Q: What does r2SCAN+rVV10 give for a Fe interstitial (Feᵢ) in 2H-tungsten(IV) selenide?
A: The distance from the Fe atom to its nearest neighbour, Se (charge +1) is 2.28 Å and the distance from the Fe atom to its nearest neighbour, Se (charge -1) is 2.22 Å.